Y$_2$NiMn$_5$O$_{12}$ (Immm) | r2SCAN | density 5.68 g/cm³ | cohesive energy 5.56 eV/atom | states at Fermi level 0.13 per eV per atom
Zn$_2$SnGeN$_4$ (P-42m) | r2SCAN | density 6.37 g/cm³ | energy above competing phases 38 meV/atom | cohesive energy 3.83 eV/atom
UWB4 (Pbam) | r2SCAN | density 12.15 g/cm³ | energy above competing phases -14 meV/atom | cohesive energy 6.91 eV/atom | states at Fermi level 0.36 per eV per atom
Li$_3$CuO$_2$(O$_2$)$_2$ (C2/m) | PBE | density 3.13 g/cm³ | energy above competing phases 53 meV/atom | cohesive energy 3.70 eV/atom | states at Fermi level 0.24 per eV per atom